When orthorhombic Ta2PtTe5 (Cmcm, No. 63) (no spin) is calculated with r2SCAN+rVV10, the ΔE_f is -0.43 eV per atom.
We ran r2SCAN+rVV10 on Cu2ReCl6 (P-3) and found that its ΔE_f is -0.79 eV per atom.